Simulation summary

We ran PBE on L10 NbIr and found that its G is 107 GPa and its E is 282 GPa. In experiments on NbIr (P4/mmm), the Young's modulus is 268 GPa (L1_0).